DFT results

Formula; Space group; Functional; Remark; avg. NN distance at the V site (6 neighbors) [Å]
V₂HfC₃; #12; DFT-PBE; -; 2.139
TaV2ReS8; P2/m; r²SCAN+D3(BJ); -; 2.359
VTaLi₂N₄; #12; DFT (LDA); -; 1.982
V₂W₂S₃Se₅; #6; PBE+D3(BJ); -; 2.438
VTa₃N₄O₄; #8; DFT-r2SCAN; -; 2.032
VZr₄HfN₆; #6; DFT-PBEsol; -; 2.181
VNaO₂; #12; DFT-PBE; -; 2.047
Zr₃VS₂Se₆; #6; PBE+D3(BJ); -; 2.511
V₃HfC₄; #12; DFT-r2SCAN; -; 2.117
VHf₂S₃Te₃; #8; rev-vdW-DF2; doubtful; 2.579
PtVS₂Se₂; #10; PBE+D3(BJ); -; 2.461
PtVS₄; #10; rev-vdW-DF2; -; 2.385